First-principles data

DFT-r2SCAN gives monoclinic Mn1 Pd6 Rh1 (C2/m, #12) a V/N of 14.8 A^3/atom. r2SCAN+rVV10 gives tetragonal Cl1 P1 S2 Sr4 (I4/mmm, #139) a V/N of 28.0 A^3/atom. r2SCAN+U gives monoclinic Co1 Ge2 Mg1 O6 (P2_1/c, #14) a V/N of 11.4 A^3/atom. DFT-r2SCAN predicts that monoclinic C2 Fe1 Y1 (Cc, #9) has a V/N of 12.3 A^3/atom. r2SCAN+rVV10 gives triclinic C16H17NO6 (P-1, #2) a V/N of 9.1 A^3/atom. r2SCAN+U predicts that NaTi8O13 (P1) has a V/N of 11.6 A^3/atom. DFT-r2SCAN gives rhombohedral Lu3 Mg2 Mn1 S8 (R-3m, #166) a V/N of 22.5 A^3/atom. DFT-r2SCAN predicts that monoclinic P1 Ru1 Sb1 (P2_1/c, #14) has a V/N of 18.7 A^3/atom. r2SCAN+rVV10 gives trigonal Cl6 Cs1 In1 Sc1 (P312, #149) a V/N of 33.9 A^3/atom. DFT-r2SCAN gives tetragonal Al1 Pt2 Si1 Sr1 (P4/nmm, #129) a V/N of 19.0 A^3/atom. r2SCAN+U predicts that orthorhombic Sr3Fe2CmO8 (Amm2, #38) has a V/N of 13.2 A^3/atom. DFT-r2SCAN gives LaRu2PN (Cmcm) a V/N of 15.2 A^3/atom.